Task: estimate the TASK result for an O vacancy near the interface of a HfO2 and SiO2 bilayer on Si(001), HfO2 outermost (1.8 Å into amorphous HfO2 from interface 3 (the second SiO2/HfO2 interface), site bonded to 3 Hf) (remark: one site in one model; one charge is only metastable; the same calculation in HSE06 missed its lab check).
Answer: transition level above valence band of Si (+1/0) 1.08 eV

Task: estimate the HISS result for an O vacancy near the interface of a Hf0.5Zr0.5O2 and SiO2 bilayer on Si(001), Hf0.5Zr0.5O2 outermost (0.1 Å into the amorphous SiO2 from interface 2, the first interface of SiO2 with Hf0.5Zr0.5O2) (remark: one site in one model; the same calculation in HSE06 missed its lab check).
Answer: transition level above valence band of Si (+2/+1) 1.06 eV and transition level above valence band of Si (+1/0) 1.31 eV

Task: estimate the HISS result for interstitial H in the SiO2/Si(110) interface region (distance to interface 1 = 4.4 Å, in a-SiO2, CN(O) = 1 at q = +1, CN(Si) = 1 at q = -1) (remark: one site in one model; one charge is only metastable; its rebonding leaves an atom further out short of a bond; the same calculation in HSE06 missed its lab check).
Answer: transition level above valence band of Si (0/-1) -0.16 eV

Task: estimate the r²SCAN result for V_Si with 3 H atoms added, near the interface of Si2N2O on Si(001) (3.5 Å deep in Si, measured from interface 1) (remark: one site in one model; one charge is only metastable; an unsure charge correction; a broken-symmetry spin state; the same calculation in HSE06 missed its lab check).
Answer: transition level above valence band of Si (+2/+1) -0.01 eV